{"formula": "CuPd2Sn", "sg": "I4/mmm, no. 139", "case": "-1.5% biaxial strain parallel to (010)", "xc": "r2SCAN", "mean atomic volume [Å³ per atom]": 15.3}